Calculated properties

We ran PBEsol on HSE06 geometries on the In_Ga–V_Ga pair in gallium(III) nitride (charge -1, spin 1, about Cs symmetry, nucleus: Ga with 4 N at 1.85 to 1.98 Å, 3.3 Å from the atom with the most spin, mean of 2 alike) (remark: the isotropic part lacks core polarization) and found that its isotropic hyperfine parameter a(⁶⁹Ga) is -11.9 MHz and its ⁶⁹Ga anisotropic hyperfine parameter b (A∥ = a + 2b) is 0.69 MHz.
We ran r²SCAN on HSE06 geometries on a Re_Ga center in β-gallia (charge +1, spin 3/2, on the Ga site with 6 O at a mean 2.00 Å, about Cs symmetry, nucleus: Ga with 4 O at 1.83 to 1.86 Å, 3.39 Å from the atom with the most spin, mean of 2 alike) (remark: the isotropic part lacks core polarization; in a test radical the isotropic part was over 25% off the all-electron value) and found that its isotropic hyperfine parameter a(⁶⁹Ga) is 25.6 MHz and its ⁶⁹Ga anisotropic hyperfine parameter b (A∥ = a + 2b) is 1.27 MHz.